Mn2GeS4 (I-42m) | TASK | CBM effective mass 0.83 m_0
orthorhombic BaLaAgS₂Se (#63) | r²SCAN | CBM effective mass 0.94 m_0
monoclinic RbKAuBi (#11) | r²SCAN | CBM effective mass 0.49 m_0
monoclinic InAsS₃ (#12) | rVV10 (remark: doubtful) | CBM effective mass 0.43 m_0
trigonal H₂AsPZrO₆ (#156) | rVV10 (remark: doubtful: two programs disagree under rVV10) | CBM effective mass 0.95 m_0
In2LuAlSe2S4 (P1) | PBEsol | CBM effective mass 0.18 m_0
orthorhombic AuC₂N₃ (#63) | r²SCAN+D3(BJ) | CBM effective mass 0.27 m_0
Ga2AlBN4 (P-42m) | HSE06 | CBM effective mass 0.32 m_0